Computed values

With DD-r2SCAN, we obtain for Hf-site Au (Au_Hf) in monoclinic HfO2 (in its lowest form at each charge) (remark: not checked against measurements) a trap level Et − Ev (2+/+) of 0.73 eV, a shift per unit pressure of the (+2/+1) defect level measured from the valence band edge, ET − EV of 4 meV/GPa and a rate of change with pressure of EC − ET for the (+2/+1) level of 3 meV/GPa.